Computed values

compound	space group	case	theory	remark	result
IrNiSb	P4/nmm	-	GGA-PBEsol	-	electronic density of states near the Fermi level (within about 0.2 eV) 0.166 states/eV per atom; unscreened plasma energy averaged over polarisation directions 3.150 eV; Drude plasma frequency for light polarized in the basal plane 3.340 eV; intraband plasma frequency ω_p (E ∥ c) 2.732 eV; direction-averaged resistivity scaling figure of merit (ρ_0λ) 33.73 10⁻¹⁶ Ω m²; ρλ figure of merit for basal-plane transport 30.41 10⁻¹⁶ Ω m²
CuZnGa	P-62m	lattice fixed to that of IrZnGa	GGA-PBEsol	doubtful	electronic density of states near the Fermi level (within about 0.2 eV) 0.252 states/eV per atom
In4AlN2Sb3	R3m	-	DFT-LDA	doubtful	electronic density of states near the Fermi level (within about 0.2 eV) 0.233 states/eV per atom
Mo4Ir3Pt	Fmm2	-	LAK	-	electronic density of states near the Fermi level (within about 0.2 eV) 0.557 states/eV per atom